Simulation summary

Crystal & System & Theory & Remark & Result \\
\hline
regular Hf–O bond, near-interface, HfO2 on Ge(001) & 1.8 Å into the amorphous HfO2 from interface 1, the upper (001) face of Ge against HfO2, total charge 0, reaction: Hf-O + H2 → Hf-H + H-O & r2SCAN & one path at one site in one model; an end point may not be fully relaxed; not checked against measurements & relative energy of the initial state (zero: separated neutral site and H2 gas molecule) 0.27 eV; energy of the final state with respect to the neutral site plus free H2 1.31 eV \\
Ta(110) surface carrying 19.6 adsorbed chlorine atoms per nm², with no termination before adsorption & 0.92 nm² cell & r2SCAN+rVV10 & a rebuilt layer, which a real surface needn't reach; from a provisional projection & initial-state average ICOHP of the back bonds to Ta left unbroken, for surface Ta that gains 1 added Cl neighbors -2.14 eV; mean ICOHP of the intact Ta–Ta back bonds after modification, for surface Ta bonded to 1 added Cl -2.17 eV \\